Simulation summary

Formula  Case  Functional  Remark  Result
α-cristobalite SiO2(101) with 4.9 F per nm²  ligand transfer F* + In(CH3)3 → CH3* + InF(CH3)2, which hands CH3 to a top Si atom (originally bonded to 3 O and 1 F), 1.63 nm² cell  r²SCAN+rVV10  not checked against measurements  adsorption energy before reaction (negative if bound) -0.49 eV; overall reaction energy, separated reactants to separated products 0.05 eV; ΔE_rxn (separated reactants → adsorbed products, before desorption) -0.74 eV; desorption energy (E_des) of the gas-phase product 0.79 eV
reaction Ru(dmpd)* + O* → Ru(CH3C(CH)CHC(CH2)CH3)* + OH* on Ru(10-15)  dmpd: 2,4-dimethylpentadienyl  r²SCAN+rVV10//rev-vdW-DF2  this method puts whole depositions too far uphill  reaction energy at infinite separation of the adsorbed species -0.17 eV
reaction AlCl2(OSiH3)(g) + e⁻ → AlCl(OSiH3)⁺(g) + Cl(g) + 2e⁻  -  CCSD(T)//ωB97X-D3(BJ)  not checked against measurements  thermodynamic energy threshold E_thr at 0 K 12.46 eV
anatase cell of 16 TiO2 units in which yttrium replaces 1 of the titanium atoms and fluorine replaces 1 of the oxygen atoms  lowest-energy configuration found, zero stress, space group Pm, axes of the ideal anatase cell with a ≤ b  DFT (LDA)  not checked against measurements; the cell is polar, so this may be a frozen ferroelectric's response; its symmetry isn't settled; includes local shifts around the defects  ionic polarization calculated from formal charges 2.2 μC/cm2